## shorted parallel-plate capacitor made of (0001)-oriented WZ Al0.67Sc0.33N and (111)-oriented, titanium-terminated TiN electrodes, 8 cation planes thick, ordered alloy with zigzag chains of the rarer cation, rock-salt TiN strained to fit the film, abrupt single-domain model, polarized from bottom to top, with one added N atom in the layer of cation plane 6 from the bottom, one per 55 Å², neutral cell
r2SCAN+rVV10 results
remark: not checked against measurements; the electrode is strained by up to 5.6%
energy to add one N relative to N2 at 0 K, uncorrected: 2.43 eV
Bader electron transfer from the defect to the bottom electrode atoms: -0.11
Bader electron transfer from the defect to the top electrode atoms: -0.17
Bader charge of the added N: -1.44 e